Computed values

Task: estimate the SevenNet-0 (machine-learned potential) result for SO2 (No. 225) (remark: doubtful: it includes the strain energy of another functional's geometry).
Answer: energy relative to the Aea2 structure 1776 meV/atom